DFT results

Ta4N5 (I4/m), Be migration by the interstitial mechanism by r2SCAN (remark: not checked against measurements; a lower path may be missing) => migration energy along [001] 4.58 eV, upper bound on the migration barrier for three-dimensional diffusion 4.65 eV, formation energy of the highest transition state for Be migration, referenced to bulk Be 5.41 eV